Computed values

formula  system  method  remark  result
adsorbate-free Ru (0001) facet  C atom (in C6H18N3Si; bonded to 3 H and N; C-N 1.45 Å) of reacted SiH(NMe2)3 (split into C6H18N3Si (on Ru) and H (on Ru)), coverage 0.99 per nm²  r²SCAN on r²SCAN+rVV10 geometries  other products may be lower; the hole is probably overscreened in this small cell  Bader atomic charge q(C) in the core-hole final state, hole charge counted -0.74 e; change in adsorbate Bader electron population from the ground state to the core-hole state (overestimates electron transfer) 0.54
bare MgO(100)  reaction Mg* + 2 HCl(g) + NH3(g) → Mg vacancy holding 2 H + MgCl2(NH3)(g) at a top Mg atom (originally bonded to 5 O), 1.41 nm² cell  RPBE//r²SCAN+rVV10  not checked against measurements  overall reaction energy per atom removed -0.24 eV